Within r²SCAN, an O atom (bonded to 3 In and 1 Ga; 3.35 Å from the defect) at an O vacancy holding one H (charge +1; as H on metal; the missing O was bonded to 3 In and 1 Zn; nearest metals Zn at 1.8 Å, In at 2.1 Å, In at 2.4 Å, In at 2.5 Å and Ga at 3.6 Å) in InGaZnO4 (amorphous) (remark: such values missed their lab check; a learned potential made the glass) is found to have a ¹⁷O quadrupole coupling constant (C_Q) of 1.93 MHz and an electric field gradient asymmetry parameter of 0.48.